r²SCAN+rVV10//rev-vdW-DF2 run on reaction Ru(EtCp)2* → Ru(EtCp)* + (EtCp)* on Ru(0001) precovered with 5.0 O per nm², slab area 1.59 × 10⁻¹⁴ cm² per cell (remark: the same calculation in rev-vdW-DF2 missed its lab check on clean surfaces' barriers; a lower path, on which other bonds change too, may exist; the path may rise further; any barrier to entering the layer is left out; only an estimate, as no saddle converged) finished: energy of the transition state relative to the gas-phase reactant = -0.03 eV
RPBE//rev-vdW-DF2 run on MoO₂Br₂(ads) → MoOBr₂(ads) + O(ads) on Mo(110) at a B precoverage of 23.2 nm⁻², slab area 1.12 × 10⁻¹⁴ cm² per cell finished: energy of the transition state relative to the gas-phase reactant = -0.29 eV, energy of the transition state less that on the clean surface, both relative to the gas = 2.69 eV